DFT results

compound  space group  method  result
Ba2TaO3N  Immm  r²SCAN shifted to the HSE06 gap  refractive index along the a axis at 589 nm 2.22; n (E ∥ b, λ = 589 nm) 2.76; c-axis refractive index at 589 nm 2.26
BaAgPuSe3  Cmcm, orthorhombic  r²SCAN+rVV10 shifted to the HSE06 gap  refractive index along the a axis at 589 nm 3.15; n (E ∥ b, λ = 589 nm) 2.74; c-axis refractive index at 589 nm 2.94
BaHfOS2  P4/mmm, tetragonal  r²SCAN shifted to the HSE06 gap  n_⊥c (λ = 589 nm) 2.75; c-axis refractive index at 589 nm 2.38
RbYVCl6  P-31c, trigonal  r²SCAN+U+rVV10 shifted to the HSE06 gap  n_⊥c (λ = 589 nm) 1.70; c-axis refractive index at 589 nm 1.67